Simulation summary

Calculations on Ni$_{2}$PtPdFe$_{4}$Mn$_{4}$ [Cm] with DFT (PBEsol) (remark: doubtful) yield a D(E) averaged from about 0.4 eV below to about 0.4 eV above E$_{F}$ of 1.163 states/eV per atom, a DOS spin polarization near E$_{F}$ of -8.63 %, a largest on-site spin moment of 2.339 μ_B and a ΔH$_{mix}$ relative to Mn$_{2}$Fe$_{2}$PtNi (Amm2) and Mn$_{2}$Fe$_{2}$PdNi (Amm2) of -1.980 meV per atom.
Calculations on a neutral Cu-site vacancy in CuAsSe [Pnma] (calculated in a cell of 24 atoms) with vdW-DF-C09 yield a D(E) averaged from about 0.4 eV below to about 0.4 eV above E$_{F}$ of 0.233 states/eV per atom.
Calculations on Sn$_{3}$S$_{3}$Se$_{2}$Te [P1] with rVV10 yield a D(E) averaged from about 0.4 eV below to about 0.4 eV above E$_{F}$ of 0.204 states/eV per atom.
With DFT-LDA, we obtain for Ta$_{3}$B$_{2}$ [P4/mbm] a D(E) averaged from about 0.4 eV below to about 0.4 eV above E$_{F}$ of 0.294 states/eV per atom.
With r2SCAN meta-GGA, we obtain for Sr5Ca2 [C2/c] a D(E) averaged from about 0.4 eV below to about 0.4 eV above E$_{F}$ of 1.413 states/eV per atom.
With DFT (PBEsol), we obtain for neutral antisite Zr on the Co sublattice in Cu$_{3}$CoZr$_{4}$ [Pmm2] (calculated in a cell of 32 atoms) a D(E) averaged from about 0.4 eV below to about 0.4 eV above E$_{F}$ of 1.031 states/eV per atom.
Calculations on a neutral Ag-site vacancy (site 1 of 3) in AlGa$_{3}$Ag$_{4}$Ba$_{2}$ [C222] (calculated in a cell of 30 atoms) with HSE12 yield a D(E) averaged from about 0.4 eV below to about 0.4 eV above E$_{F}$ of 0.465 states/eV per atom.
With vdW-DF-cx, we obtain for HgSn$_{2}$PbTe$_{4}$ [P2/m] a D(E) averaged from about 0.4 eV below to about 0.4 eV above E$_{F}$ of 0.373 states/eV per atom.
Calculations on the neutral Ge self-interstitial in SnGe [R3m] (calculated in a cell of 32 atoms) with rSCAN yield a D(E) averaged from about 0.4 eV below to about 0.4 eV above E$_{F}$ of 0.136 states/eV per atom.
With PBEsol+D3(BJ), we obtain for CuMg$_{15}$Si$_{8}$ [Cm] a D(E) averaged from about 0.4 eV below to about 0.4 eV above E$_{F}$ of 0.257 states/eV per atom.
With DFT (PBEsol), we obtain for As replacing Te (site 1 of 3) in AlBa$_{2}$Te$_{4}$ [P2$_{1}$/m] (on 1 of 16 sublattice sites) (remark: doubtful) a D(E) averaged from about 0.4 eV below to about 0.4 eV above E$_{F}$ of 0.244 states/eV per atom.
Calculations on a neutral Cu-site vacancy in CuTiSb [I4/mmm] (calculated in a cell of 30 atoms) with r2SCAN meta-GGA yield a D(E) averaged from about 0.4 eV below to about 0.4 eV above E$_{F}$ of 0.590 states/eV per atom.
Calculations on In$_{4}$IrLa [Pmma] with TM (remark: doubtful: the average over energy may be far from the value at the Fermi level itself, and can even change the other way) yield a D(E) averaged from about 0.4 eV below to about 0.4 eV above E$_{F}$ of 0.422 states/eV per atom.
Calculations on MoCaO$_{3}$ [Pnma] with r2SCAN+SOC yield a D(E) averaged from about 0.4 eV below to about 0.4 eV above E$_{F}$ of 0.499 states/eV per atom.
Calculations on a neutral Pt-site vacancy (11-fold site) in Ga$_{4}$Pt$_{6}$La [P$\bar{6}$m2] (calculated in a cell of 33 atoms) with HSE06 hybrid DFT yield a D(E) averaged from about 0.4 eV below to about 0.4 eV above E$_{F}$ of 0.331 states/eV per atom.
Calculations on Nb$_{16}$Mg$_{2}$C$_{9}$ [Cm] (dopants on mutually distant sites) with DFT-LDA yield a D(E) averaged from about 0.4 eV below to about 0.4 eV above E$_{F}$ of 0.556 states/eV per atom.
With r2SCAN meta-GGA, we obtain for MnFe$_{4}$Si$_{7}$ [I4/mmm] (intermediate defect pair) a D(E) averaged from about 0.4 eV below to about 0.4 eV above E$_{F}$ of 0.320 states/eV per atom, a DOS spin polarization near E$_{F}$ of 27.44 %, a total magnetization of the cell of 8.295 μ_B, a largest on-site spin moment of 3.526 μ_B and an energy change ΔE on forming the pair from isolated defects of 0.610 eV.
Calculations on Pd$_{4}$La$_{2}$GeAs$_{3}$ [P$\bar{4}$m2] with HSE12s yield a D(E) averaged from about 0.4 eV below to about 0.4 eV above E$_{F}$ of 0.341 states/eV per atom.
With HSE06 hybrid DFT, we obtain for Ir$_{2}$Ru [Immm] a D(E) averaged from about 0.4 eV below to about 0.4 eV above E$_{F}$ of 0.699 states/eV per atom.
Calculations on a neutral O vacancy (4-fold site) in RbAmCO5 [P63/mmc] (48-atom cell) with HSE06 hybrid DFT (remark: doubtful) yield a D(E) averaged from about 0.4 eV below to about 0.4 eV above E$_{F}$ of 0.008 states/eV per atom.
Calculations on a neutral Cr vacancy in Mo2CrIr5 [Amm2] (32-atom cell) with HSE06 hybrid DFT yield a D(E) averaged from about 0.4 eV below to about 0.4 eV above E$_{F}$ of 0.505 states/eV per atom.
Calculations on neutral antisite Bi on the Sn sublattice in Bi$_{2}$SnLa [P4/mmm] (calculated in a cell of 32 atoms) with DFT (PBEsol) yield a D(E) averaged from about 0.4 eV below to about 0.4 eV above E$_{F}$ of 0.615 states/eV per atom.
Calculations on Au replacing Ag (13-fold site) in Cu$_{2}$Ag [C2/m] (on 1 of 12 sublattice sites) with HSE06 hybrid DFT yield a D(E) averaged from about 0.4 eV below to about 0.4 eV above E$_{F}$ of 0.241 states/eV per atom.
Calculations on Pb replacing Nb in MoNb$_{2}$Hf [P4/mmm] (on 1 of 16 sublattice sites) with HSE12s yield a D(E) averaged from about 0.4 eV below to about 0.4 eV above E$_{F}$ of 0.901 states/eV per atom.